Computed values

non-crystalline InGaZnO4, O atom (bonded to 2 Ga and 1 Zn; to 2 Ga and 2 Zn without the defect; 2.24 Å from the defect) at an O vacancy (charge +2; the missing O was bonded to 2 Ga and 1 Zn; nearest metals Zn at 1.8 Å, Ga at 2.2 Å, Ga at 2.3 Å, Zn at 2.9 Å and Zn at 3.4 Å); HSE06 on r2SCAN geometries (remark: such values missed their lab check; a learned potential made the glass); ¹⁷O QCC (C_Q): 5.49 MHz
amorphous indium gallium zinc oxide with an atomic ratio of In:Ga:Zn = 1:1:2, O atom (bonded to 1 Ga and 3 Zn at 1.84 to 2.15 Å), quenched structure 3, no defects; r2SCAN with semicore states (remark: such values missed their lab check; a learned potential made the glass); ¹⁷O QCC (C_Q): -4.27 MHz